{"compound": "perovskite BaTiO3 with 4 Ba replaced by La and 4 Ti by Sc in a supercell of 8 formula units", "system": "one quasi-random cell, stress-free", "method": "r2SCAN+rVV10", "remark": "not checked against measurements", "E_form from 0.5 perovskite-type BaTiO3 and 0.5 perovskite-type LaScO3 [meV per formula unit]": 55.7}